First-principles data

crystal; space group; lab value; method; remark; maximum zone-center phonon frequency (no LO-TO splitting) [cm⁻¹]
HfO2; P42/nmc; HfO2 (monoclinic, P21/c): highest zone-centre phonon = 774 cm⁻¹ (highest Raman-active mode, Raman spectroscopy); DFT-PBE; without LO-TO splitting; 651